{"compound": "zinc-blende Si0.5Ge0.5", "space_group": "F-43m, cubic", "system": "+1.5% biaxial strain in the (111) plane", "method": "WC", "strain energy E_s [meV/atom]": 5.649, "average of the two in-plane principal stresses (tension taken as positive) [GPa]": 2.751}
{"compound": "PdRuF6", "space_group": "R-3", "system": "+1% biaxial strain in the (0001) plane", "method": "PBEsol", "strain energy E_s [meV/atom]": 0.353, "average of the two in-plane principal stresses (tension taken as positive) [GPa]": 0.392}
{"compound": "HgSTe4Zn4", "space_group": "R3m, rhombohedral", "system": "-0.5% uniaxial strain along [1-100]", "method": "PBEsol", "strain energy E_s [meV/atom]": 0.093, "uniaxial stress (tension positive) [GPa]": -0.243}
{"compound": "CdHgSTe", "space_group": "R3m", "system": "-3.6% biaxial strain in the (10-10) plane", "method": "PBEsol", "strain energy E_s [meV/atom]": 15.36, "average of the two in-plane principal stresses (tension taken as positive) [GPa]": -2.374}
{"compound": "B2NP", "space_group": "R3m, rhombohedral", "system": "+1.5% biaxial strain in the (0001) plane", "method": "r2SCAN", "strain energy E_s [meV/atom]": 6.432, "average of the two in-plane principal stresses (tension taken as positive) [GPa]": 7.629}
{"compound": "Au", "space_group": "Fm-3m", "system": "+2% uniaxial strain along [110]", "method": "vdW-DF3-opt2", "remark": "doubtful", "strain energy E_s [meV/atom]": 1.359}
{"compound": "Bi4GeTe7", "space_group": "P-3m1, trigonal", "system": "-2.4% uniaxial strain along [11-20]", "method": "LDA", "strain energy E_s [meV/atom]": 3.473, "uniaxial stress (tension positive) [GPa]": -1.478}
{"compound": "Pb3Sn2SeTe4", "space_group": "R-3m", "system": "+0.8% biaxial strain in the (11-20) plane", "method": "r2SCAN", "strain energy E_s [meV/atom]": 1.141, "average of the two in-plane principal stresses (tension taken as positive) [GPa]": 0.689}
{"compound": "SrMgAl4", "space_group": "P6/mmm", "system": "+1% uniaxial strain along [11-20]", "method": "PET-MAD-S 1.6 (machine-learned potential)", "strain energy E_s [meV/atom]": 0.493, "uniaxial stress (tension positive) [GPa]": 0.711}
{"compound": "InAlN2", "space_group": "P3m1", "system": "-0.5% biaxial strain in the (11-20) plane", "method": "PET-MAD-S 1.6 (machine-learned potential)", "strain energy E_s [meV/atom]": 0.635, "average of the two in-plane principal stresses (tension taken as positive) [GPa]": -1.627}
{"compound": "MgCdTe2", "space_group": "R3m", "system": "-2% uniaxial strain along [0001]", "method": "PBEsol", "strain energy E_s [meV/atom]": 1.935, "uniaxial stress (tension positive) [GPa]": -0.884}
{"compound": "AgBiOSe", "space_group": "P4/nmm, tetragonal", "system": "+1.5% biaxial strain in the (110) plane", "method": "SevenNet-l3i5+D3(BJ) (machine-learned potential)", "strain energy E_s [meV/atom]": 3.326, "average of the two in-plane principal stresses (tension taken as positive) [GPa]": 1.870}
{"compound": "InGaN2", "space_group": "R3m", "system": "+1% biaxial strain in the (0001) plane", "method": "GFN1-xTB (tight binding)", "strain energy E_s [meV/atom]": 1.535, "average of the two in-plane principal stresses (tension taken as positive) [GPa]": 1.594}
{"compound": "BrF3PdRbTl", "space_group": "Pm, monoclinic", "system": "-2% biaxial strain in the (001) plane", "method": "r2SCAN", "strain energy E_s [meV/atom]": 2.775, "average of the two in-plane principal stresses (tension taken as positive) [GPa]": -1.014}
{"compound": "cubic perovskite CsF3Hg", "system": "-1.2% biaxial strain in the (111) plane", "method": "r2SCAN", "strain energy E_s [meV/atom]": 1.396, "average of the two in-plane principal stresses (tension taken as positive) [GPa]": -0.791}
{"compound": "cubic rubidium magnesium chloride", "system": "-1% biaxial strain in the (110) plane", "method": "r2SCAN", "strain energy E_s [meV/atom]": 1.159, "average of the two in-plane principal stresses (tension taken as positive) [GPa]": -0.755}
{"compound": "BeCdO2", "space_group": "I-42d, tetragonal", "system": "-2% uniaxial strain along [100]", "method": "r2SCAN", "strain energy E_s [meV/atom]": 1.806, "uniaxial stress (tension positive) [GPa]": -2.668}
{"compound": "Ba4Ge3O10", "space_group": "I4/mmm", "system": "+1.5% uniaxial strain along [110], other dimensions held", "method": "rigid-ion Morse (force field)", "strain energy E_s [meV/atom]": 2.594, "uniaxial stress (tension positive) [GPa]": 4.139}
{"compound": "CoNb2", "space_group": "I4/mcm, tetragonal", "system": "-3% biaxial strain in the (110) plane", "method": "PET-OMAD-S (machine-learned potential)", "strain energy E_s [meV/atom]": 13.65, "average of the two in-plane principal stresses (tension taken as positive) [GPa]": -5.565}
{"compound": "thortveitite-type scandium pyrogermanate", "system": "-1.5% biaxial strain in the (100) plane", "method": "r2SCAN", "strain energy E_s [meV/atom]": 3.529, "average of the two in-plane principal stresses (tension taken as positive) [GPa]": -3.034}
{"compound": "GaInSeTe", "space_group": "P3m1, trigonal", "system": "-1.5% biaxial strain in the (0001) plane, other dimensions held", "method": "LDA", "strain energy E_s [meV/atom]": 4.140, "average of the two in-plane principal stresses (tension taken as positive) [GPa]": -1.448}
{"compound": "Hg2GeSiAs4", "space_group": "I-4", "system": "-2% uniaxial strain along [001]", "method": "SOGGA", "strain energy E_s [meV/atom]": 1.457, "uniaxial stress (tension positive) [GPa]": -0.912}
{"compound": "lime (CaO)", "system": "-0.8% biaxial strain in the (111) plane", "method": "rigid-ion Morse (force field)", "strain energy E_s [meV/atom]": 1.005, "average of the two in-plane principal stresses (tension taken as positive) [GPa]": -1.493}
{"compound": "ordered Mg0.5Zn0.5O", "space_group": "P-4m2, tetragonal", "system": "-1.5% biaxial strain in the (001) plane", "method": "PET-OMat-S (machine-learned potential)", "strain energy E_s [meV/atom]": 2.072, "average of the two in-plane principal stresses (tension taken as positive) [GPa]": -1.824}